Simulation summary

Formula & Symmetry & Method & Result \\
\hline
Bi2Si3O9 & P63/m & r2SCAN & calculated energy gap 4.3 eV \\
Ce₅Nb₂O₁₂ & C2/m & HSE06 & calculated lowest direct bandgap 0.19 eV \\